Computed values

Within r2SCAN+rVV10, Sr₂Pb₄O₄BrCl₃ in #1 (-2% (001) biaxial strain) is found to have a largest Cl–ligand distance in the first coordination shell of 2.889 Å and an ε_zz (z normal to the (001) plane) of 1.351 %.
Within HSE06+D3, OsHBr₂Cl₄ in #12 (-3% (100) biaxial strain) is found to have a largest Cl–ligand distance in the first coordination shell of 2.270 Å and an ε_zz (z normal to the (100) plane) of 1.186 %.
Within HSE06+D3, C₄Cl₄S₃ in #2 (at 2 gigapascals) is found to have a largest Cl–ligand distance in the first coordination shell of 2.030 Å and a volumetric change of -15.59 %.
Within HSE06+D3, C₄H₁₀Cl₂N₁₀Zn in #15 (+3.6% (001) biaxial strain) is found to have a largest Cl–ligand distance in the first coordination shell of 2.701 Å and an ε_zz (z normal to the (001) plane) of -2.007 %.